Formula; Symmetry; Case; Theory; Remark; Result
clean (0001) facet of Ru; -; "pentakis(dimethylamido)tantalum adsorbed on a full inhibitor layer of (dimethylamino)trimethylsilane (bound by SiMe3(NMe2) → SiC5H14N* + ½ H2; 1.9 per nm²), 1.57 nm² periodic slab model"; rev-vdW-DF2//r2SCAN+rVV10; not checked against measurements; energy change on adsorption of the intact molecule (negative if bound) -0.54 eV
gaseous InCl3(NMe3)⁻; -; doublet, anion of: trichloro(trimethylamine)indium; ωB97X-D3(BJ); -; "In–Cl distance (center to ligand) 2.542 Å; In–N interatomic distance 2.441 Å; Cl–In–Cl valence angle 119 degrees; Cl–In–N angle 85 degrees"
clean (110) facet of W; -; "reaction MoO2Cl2 → MoO2Cl* + Cl* at a full inhibitor layer of aniline (bound by aniline → C6H6N* + ½ H2; 2.0 per nm²), less one molecule per cell,, 1.48 nm² periodic slab model"; r2SCAN+rVV10; an unconfirmed saddle; "q_Bader of the reacting W atom at the transition state 0.29 e; q_Bader of the reacting Mo atom at the transition state 1.34 e; q_Bader of the reacting Cl atom at the transition state -0.66 e"
rock-salt SnP; Fm-3m; -; r2SCAN + SOC + Boltzmann transport; the same calculation in r2SCAN missed its lab check; "phonon contribution to the electrical resistivity at 295 K 9.31 μΩ cm; phonon contribution to the electrical resistivity at 373 K 12.0 μΩ cm; phonon contribution to the electrical resistivity at 673 K 22.3 μΩ cm"
gaseous CuHCl; -; name: chlorohydridocopper; ωB97M-V//ωB97X-D3(BJ); -; "ΔE for cation relaxation from the neutral equilibrium structure to a rearranged structure -3.69 eV; change in anion energy upon geometry optimization from the neutral structure -0.01 eV"
α-GaN; -; V_N–In_Ga center, spin state with total moment 1 μB for defect charge +2 and 0 μB for defect charge +1; r2SCAN; "one charge would lose its carrier to a band; from an extrapolated curve; such barriers missed their lab check, and real ones can be far lower"; "non-radiative electron-capture barrier by Marcus theory, starting from charge state +2 1.91 eV; Marcus barrier for hole capture in charge state +1 0.44 eV"
Na–Lu pair (neutral atoms, isolated); -; head-on approach along the lowest potential curve found, at the stated c.m. energy; scalar-relativistic CCSD(T); not checked against measurements; "r_min(E = 1000 eV) 0.519 Å; r_min(E = 3000 eV) 0.357 Å"
anatase TiO2; -; (001) film clamped to the lattice of SrVO3, space group I41/amd, the ideal anatase cell's axes a ≤ b, single domain at 0 K and fixed strain; r2SCAN+rVV10 with PBEsol's Born charges and ε∞; this method missed its lab check; "mean static relative permittivity 61.6; out-of-plane static κ 27.2; static κ along the a axis 78.8; static permittivity ε_b 78.8; static dielectric constant along c 27.2"